First-principles data

compound & system & method & remark & result \\
\hline
Ta(110) with one Ta atom 4.6 Å below the surface replaced by Hf & - & BEEF-vdW on rescaled rev-vdW-DF2 geometries & the same calculation in rev-vdW-DF2 missed its lab check on pure metals & substitution energy of Hf for Ta relative to bulk Hf and bulk Ta 0.40 eV \\
Mo in place of one Si atom 0.5 Å below the Si-terminated tetragonal WSi2(112) surface & - & rev-vdW-DF2 & this method missed its lab check on pure metals & substitution energy of Mo for Si relative to bulk Mo and bulk Si 1.46 eV; segregation energy E$_{seg}$ with respect to the same type of site at a depth of 4.4 Å (negative if this site is favoured) -0.59 eV \\
Ru in place of one Ni atom 1.6 Å below the Ni/Si-terminated NiSi(010) surface & axes b < a < c & rev-vdW-DF2 & this method missed its lab check on pure metals & formation energy of substitutional Ru on the Ni site, referenced to solid Ru and ferromagnetic solid Ni 0.11 eV; segregation energy E$_{seg}$ with respect to the same type of site at a depth of 5.0 Å (negative if this site is favoured) -0.02 eV \\
W in place of one Si atom 5.3 Å below the Si-terminated ZrSi2(021) surface & axes c < a < b, W relaxes off the site & r²SCAN+rVV10 on rescaled rev-vdW-DF2 geometries & the same calculation in rev-vdW-DF2 missed its lab check on pure metals & substitution energy of W for Si relative to bulk W and bulk Si 3.21 eV \\
Ta-substituted Al$_{3}$Ta(110) (Al-terminated, one Al → Ta, site depth 1.1 Å) & - & rev-vdW-DF2 & this method missed its lab check on pure metals & substitution energy of Ta for Al relative to bulk Ta and bulk Al 0.90 eV; segregation energy E$_{seg}$ with respect to the same type of site at a depth of 4.0 Å (negative if this site is favoured) -0.02 eV \\
Br in place of one Si atom in the top plane of the Si-terminated IrSi(011) surface & axes b < a < c, Br relaxes off the site & BEEF-vdW on rescaled rev-vdW-DF2 geometries & the same calculation in rev-vdW-DF2 missed its lab check on pure metals & ΔE for host + HBr(g) → host with Br replacing one Si + ½ H$_{2}$(g) + Si(s) 0.89 eV \\
Mo(100) with one Mo atom 3.0 Å below the surface replaced by Ta & - & RPBE on rescaled rev-vdW-DF2 geometries & the same calculation in rev-vdW-DF2 missed its lab check on pure metals & substitution energy of Ta for Mo relative to bulk Ta and bulk Mo -0.51 eV; segregation energy E$_{seg}$ with respect to the same type of site at a depth of 4.6 Å (negative if this site is favoured) -0.19 eV \\
NiAl(110) slab with one Sb atom substituted at the Ni site 4.2 Å below its Al/Ni-terminated surface & - & BEEF-vdW on rescaled rev-vdW-DF2 geometries & the same calculation in rev-vdW-DF2 missed its lab check on pure metals & substitutional formation energy E$_{f}$ (μ_Sb from gaseous SbH$_{3}$ minus 3/2 H$_{2}$, μ_Ni from ferromagnetic solid Ni) 2.74 eV \\
Ga-substituted CoSi$_{2}$(111) (Si-terminated, one Si → Ga, site depth 6.1 Å) & - & r²SCAN+rVV10 on rescaled rev-vdW-DF2 geometries & the same calculation in rev-vdW-DF2 missed its lab check on pure metals; the thin clean slab is slightly more stable with its upper planes slid & reaction energy of Ga-for-Si substitution by GaH$_{3}$ gas, with 3/2 H$_{2}$(g) and solid Si as by-products -0.83 eV \\
Hf in place of one Si atom 4.2 Å below the Ru/Si-terminated CsCl-type RuSi(110) surface & - & RPBE on rescaled rev-vdW-DF2 geometries & the same calculation in rev-vdW-DF2 missed its lab check on pure metals & substitution energy of Hf for Si relative to bulk Hf and bulk Si -0.28 eV \\
Sn in place of one Ir atom 2.2 Å below the Ir(111) surface & - & r²SCAN+rVV10 on rescaled rev-vdW-DF2 geometries & the same calculation in rev-vdW-DF2 missed its lab check on pure metals & E$_{sub}$ (Sn replacing Ir, solid α-Sn and solid Ir references) 0.30 eV; segregation energy E$_{seg}$ with respect to the same type of site at a depth of 4.4 Å (negative if this site is favoured) -0.33 eV \\
Mo in place of one Si atom 4.5 Å below the Si-terminated hexagonal MoSi2(10-11) surface & - & RPBE on rescaled rev-vdW-DF2 geometries & the same calculation in rev-vdW-DF2 missed its lab check on pure metals & substitution energy of Mo for Si relative to bulk Mo and bulk Si 2.24 eV \\
one Ti atom filling a single Al vacancy 4.4 Å beneath the Al/Ir-terminated (110) facet of IrAl & - & rev-vdW-DF2 & this method missed its lab check on pure metals & substitution energy of Ti for Al relative to bulk Ti and bulk Al -0.04 eV \\
amorphous TiSi with one Ti atom replaced by Ru & mean of the per-site values & PBEsol on r²SCAN geometries & not checked against measurements; a learned potential made the glass & site-substitution energy against elemental bulk Ru and Ti 0.36 eV \\
TiAl(110) (γ phase, Al termination) with C on one top-plane Al site & Miller indices refer to the four-atom cell, C relaxes away from the lattice site & BEEF-vdW on rescaled rev-vdW-DF2 geometries & the same calculation in rev-vdW-DF2 missed its lab check on pure metals & substitutional incorporation energy (C supplied by gaseous CH$_{4}$ minus 2 H$_{2}$, displaced Al going to crystalline Al) 2.40 eV; segregation energy E$_{seg}$ with respect to the same type of site at a depth of 5.5 Å (negative if this site is favoured) -0.94 eV \\
Ru_Sc in ScSi(010) (Sc-terminated, top-plane site) & axes c < a < b & BEEF-vdW on rescaled rev-vdW-DF2 geometries & the same calculation in rev-vdW-DF2 missed its lab check on pure metals & substitution energy of Ru for Sc relative to bulk Ru and bulk Sc 1.17 eV \\
Ga-substituted Al$_{3}$Ti(110) (Al-terminated, one Al → Ga, site depth 5.4 Å) & - & BEEF-vdW on rescaled rev-vdW-DF2 geometries & the same calculation in rev-vdW-DF2 missed its lab check on pure metals & reaction energy of Ga-for-Al substitution by GaH$_{3}$ gas, with 3/2 H$_{2}$(g) and solid Al as by-products -1.27 eV \\
W in place of one Ti atom in the top plane of the Si/Ti-terminated C54-TiSi2(131) surface & cell edges a₀ < b₀ < c₀ & r²SCAN+rVV10 on rescaled rev-vdW-DF2 geometries & the same calculation in rev-vdW-DF2 missed its lab check on pure metals & substitution energy of W for Ti relative to bulk W and bulk Ti 1.32 eV; segregation energy E$_{seg}$ with respect to the same type of site at a depth of 4.6 Å (negative if this site is favoured) 0.71 eV \\
Mo in place of one Ru atom in the top plane of the Ru(0001) surface & - & rev-vdW-DF2 & this method missed its lab check on pure metals & substitution energy of Mo for Ru relative to bulk Mo and bulk Ru -0.31 eV; segregation energy E$_{seg}$ with respect to the same type of site at a depth of 4.2 Å (negative if this site is favoured) -0.08 eV \\
one As atom filling a single Co vacancy 0.9 Å beneath the Co/Si-terminated (100) facet of CoSi & As moves off-site on relaxation & rev-vdW-DF2 & this method missed its lab check on pure metals; the clean slab may be magnetic & substitutional formation energy E$_{f}$ (μ_As from gaseous AsH$_{3}$ minus 3/2 H$_{2}$, μ_Co from ferromagnetic solid Co) -0.48 eV \\
I in place of one Ru atom 4.2 Å below the Al/Ru-terminated RuAl(110) surface & - & RPBE on rescaled rev-vdW-DF2 geometries & the same calculation in rev-vdW-DF2 missed its lab check on pure metals & ΔE for host + HI(g) → host with I replacing one Ru + ½ H$_{2}$(g) + Ru(s) 4.35 eV \\
amorphous W$_{2}$N with one W atom replaced by K & mean of the per-site values & RPBE on r²SCAN geometries & not checked against measurements; a learned potential made the glass; the glass settled further at some sites & site-substitution energy against elemental bulk K and W 5.32 eV \\
Cu on Ta's site in amorphous Ta4N & mean over sites & PBEsol on r²SCAN geometries & not checked against measurements; a learned potential made the glass & site-substitution energy against elemental bulk Cu and Ta 1.04 eV \\
Rh(100) with one Rh atom 1.8 Å below the surface replaced by Cl & - & r²SCAN+rVV10 on rescaled rev-vdW-DF2 geometries & the same calculation in rev-vdW-DF2 missed its lab check on pure metals; metastable, as the impurity lies over 1 eV lower away from the site & ΔE for host + HCl(g) → host with Cl replacing one Rh + ½ H$_{2}$(g) + Rh(s) 3.71 eV; segregation energy E$_{seg}$ with respect to the same type of site at a depth of 3.7 Å (negative if this site is favoured) 0.15 eV \\
Cu(100) with one Cu atom 3.6 Å below the surface replaced by Si & - & rev-vdW-DF2 & this method missed its lab check on pure metals & substitution energy of Si for Cu relative to bulk Si and bulk Cu -0.26 eV; segregation energy E$_{seg}$ with respect to the same type of site at a depth of 5.4 Å (negative if this site is favoured) 0.01 eV \\
amorphous W$_{2}$N with one W atom replaced by Bi & mean of the per-site values & PBEsol on r²SCAN geometries & not checked against measurements; a learned potential made the glass & site-substitution energy against elemental bulk Bi and W 2.37 eV \\
Si in place of one Pd atom in the top plane of the Pd(111) surface & - & r²SCAN+rVV10 on rescaled rev-vdW-DF2 geometries & the same calculation in rev-vdW-DF2 missed its lab check on pure metals & substitution energy of Si for Pd relative to bulk Si and bulk Pd -2.25 eV; segregation energy E$_{seg}$ with respect to the same type of site at a depth of 4.5 Å (negative if this site is favoured) -0.26 eV \\
Mo in place of one N atom 2.1 Å below the TiN(100) surface & - & RPBE on rescaled rev-vdW-DF2 geometries & the same calculation in rev-vdW-DF2 missed its lab check on pure metals; metastable, as a structure with a displaced host atom lies over 1 eV lower & substitution energy (Mo taken from solid Mo, N returned to gaseous NH3 minus 3/2 H2) 9.38 eV; segregation energy E$_{seg}$ with respect to the same type of site at a depth of 4.3 Å (negative if this site is favoured) 0.36 eV \\
O_Ta defect 4.2 Å beneath the Si-terminated (10$\bar{1}$2) surface of TaSi$_{2}$ & O moves off-site on relaxation & RPBE on rescaled rev-vdW-DF2 geometries & the same calculation in rev-vdW-DF2 missed its lab check on pure metals & energy to replace one tantalum atom with oxygen, using gaseous H$_{2}$O minus H$_{2}$ as the source and solid tantalum as the sink 4.32 eV \\
Ti(0001) with one Ti atom 4.5 Å below the surface replaced by Ru & - & r²SCAN+rVV10 on rescaled rev-vdW-DF2 geometries & the same calculation in rev-vdW-DF2 missed its lab check on pure metals; magnetic, but relaxed without spin & substitution energy of Ru for Ti relative to bulk Ru and bulk Ti -0.50 eV \\
Pt(111) with one Pt atom 4.6 Å below the surface replaced by Hf & - & r²SCAN+rVV10 on rescaled rev-vdW-DF2 geometries & the same calculation in rev-vdW-DF2 missed its lab check on pure metals & substitution energy of Hf for Pt relative to bulk Hf and bulk Pt -4.92 eV \\
Al(111) with one Al atom 4.7 Å below the surface replaced by S & - & r²SCAN+rVV10 on rescaled rev-vdW-DF2 geometries & the same calculation in rev-vdW-DF2 missed its lab check on pure metals & energy to replace one aluminum atom with sulfur, using gaseous H$_{2}$S minus H$_{2}$ as the source and solid aluminum as the sink 0.72 eV \\